First-principles data

formula & space group & system & method & remark & result \\
\hline
ordered Mo0.75W0.25Se2 & - & sheet & LDA & - & ionization potential (IP) 5.52 eV \\
Ga3Al2As3Sb2 & I-4m2 & - & PBE & without LO-TO splitting & ω_max(Γ) 348 1/cm \\
MoAl5 & P6322 & (10-10) surface, 8.5 Å film & r2SCAN & doubtful: it includes the strain energy of another functional's geometry & surface energy γ 2.08 J m⁻² \\
Ag2Ni3Sn2 & Cm & (010) surface plane, 4.0 Å thick & LDA & - & calculated energy gap 0.00 eV \\